Simulation summary

When H vacancy in C20H14O2 in P-1 (site 2i at 0.46 0.85 0.29, in equilibrium with the phases into which the crystal would decompose) is calculated with r2SCAN+rVV10 with HSE06 band edges, the defect formation energy at mid-gap is 1.86 eV.